When Ge randomly substituted for Ir in cubic Ir (Fm$\bar{3}$m) (c = 2.9/100 per lattice site) is calculated with PBEsol, the density of states at the Fermi level is 0.88 states/(eV atom). We ran PBEsol + non-self-consistent spin-orbit coupling on rescaled r2SCAN geometries on a free-standing 0.42 nm thick (110) film of PtAl2 (Fm-3m) (2 atomic layers) and found that its density of states at the Fermi level is 0.844 states/(eV atom). When randomly placed Hf atoms on Si sites in NiSi (Pnma) (3.1 per 100 lattice sites, or 6% of the Si sites) is calculated with r2SCAN on PBEsol geometries (remark: many defects may have changed form on relaxing), the density of states at the Fermi level is 0.28 states/(eV atom). When S randomly substituted for Al in cubic Al3 Sc1 (Pm$\bar{3}$m) (4% of Al sites, equivalent to 2.9 per 100 total lattice sites) is calculated with r2SCAN on PBEsol geometries, the density of states at the Fermi level is 0.33 states/(eV atom). We ran r2SCAN on a free-standing (110) slab, 2.96 nm thick, of cubic Rh (Fm$\bar{3}$m) (22-layer slab) (remark: magnetic here, unlike the bulk, perhaps spuriously; functionals differ widely on its moments) and found that its density of states at the Fermi level is 1.27 states/(eV atom). When a free-standing 1.3 nm diameter [001] nanowire of HfSi2 (Cmcm) (30 atoms per repeat, as Hf10Si20) is calculated with r2SCAN, the density of states at the Fermi level is 0.391 states/(eV atom). We ran LDA on PBEsol geometries on amorphous-phase Ru$_{72}$Si$_{18}$O$_{10}$ (melted and then quenched) (remark: its elements have begun to separate, so it may depend on the cell's size; a learned potential made the glass) and found that its density of states at the Fermi level is 0.82 states/(eV atom). When a freestanding [111]-oriented nanowire, 1.92 nm in diameter, of cubic Al1 Ni1 (Pm$\bar{3}$m) (modeled as a periodic Al$_{61}$Ni$_{61}$ cell of 122 atoms) is calculated with RPBE on rescaled r2SCAN geometries, the density of states at the Fermi level is 0.564 states/(eV atom). When a free-standing (10$\bar{1}$0) slab, 0.44 nm thick, of trigonal Al3 Pd2 (P$\bar{3}$m1) (4-atomic-layer slab with two Al-terminated surfaces) is calculated with RPBE on rescaled r2SCAN geometries, the density of states at the Fermi level is 0.431 states/(eV atom). We ran PBEsol + non-self-consistent spin-orbit coupling on rescaled r2SCAN geometries on a free-standing 1.46 nm thick (110) film of OsSi (Pm-3m) (7 atomic layers) and found that its density of states at the Fermi level is 0.335 states/(eV atom). When Cu randomly substituted for Ta in cubic C1 Ta1 (Fm$\bar{3}$m) (6% of Ta sites, equivalent to 2.9 per 100 total lattice sites) is calculated with r2SCAN on PBEsol geometries, the density of states at the Fermi level is 0.27 states/(eV atom). We ran PBEsol on rescaled r2SCAN geometries on a free-standing (0001) slab, 0.71 nm thick, of hexagonal C1 W1 (P$\bar{6}$m2) (5 atomic planes, W termination on each side, ordered F adsorption on the top surface at 6.8 atoms nm⁻²) and found that its density of states at the Fermi level (per atom of the conductor) is 0.480 states/(eV atom). When Ge randomly substituted for Ta in cubic Ta (Im$\bar{3}$m) (c = 3.0/100 per lattice site) is calculated with PBEsol, the density of states at the Fermi level is 1.2 states/(eV atom). We ran RPBE on rescaled r2SCAN geometries on a freestanding [10$\bar{1}$0]-oriented nanowire, 1.66 nm in diameter, of hexagonal Mo1 P1 (P$\bar{6}$m2) (modeled as a periodic Mo$_{42}$P$_{42}$ cell of 84 atoms) (remark: functionals differ widely on its moments) and found that its density of states at the Fermi level is 0.767 states/(eV atom). When amorphous-phase Ru$_{72}$Mo$_{18}$N$_{10}$ (melted and then quenched) is calculated with PBEsol (remark: a learned potential made the glass), the density of states at the Fermi level is 0.85 states/(eV atom). We ran PBEsol on Nb randomly substituted for Al in cubic Al1 Nb3 (Pm$\bar{3}$n) (25% of Al sites, equivalent to 6.2 per 100 total lattice sites) and found that its density of states at the Fermi level is 1.1 states/(eV atom).